Calculated properties

We ran PBEsol on a SrScAs(1 0 0) slab [I4/mmm] (6.6 Å slab) and found that its surface energy is 0.9 J/m2.

We ran PBEsol on a MgTi2C(10-10) slab [P63/mmc] (13.3 Å slab) and found that its density of states within about 0.2 eV of the Fermi level is 0.772 states/eV per atom.

When the Ni_{Pd} defect in Pd2TeSe6 [P-31m] (1 out of 6) is calculated with PBEsol, the density of states within about 0.4 eV of the Fermi level is 0.489 states/eV per atom.

We ran PET-OMat-S (machine-learned potential) on an In3GaNAs3(0 1 0) slab [Cm] (10.1 Å slab) and found that its surface energy is 0.4 J/m2.

We ran LDA on SrPb2SnO [P4/mmm] and found that its transverse speed of sound in a polycrystal is 1.945 km/s and its elastic Debye temperature is 222.3 K.

When a WSi2C3(1 0 0) slab [Imm2] (9.1 Å slab) is calculated with optB88-vdW (remark: doubtful: it includes the strain energy of another functional's geometry), the surface energy is 2.1 J/m2.

When HfZrTiTeSe5 [Cm] is calculated with rev-vdW-DF2, the energy of formation is -1.2 eV/atom.

When the Cu_{Ru} defect in modified-fluorite ruthenium dioxide (1 out of 8) is calculated with r2SCAN, the lattice constant a is 4.837 Å, the mean distance from the doped site to its 6 nearest neighbours is 2.065 Å and the change in volume per atom is -0.124 %.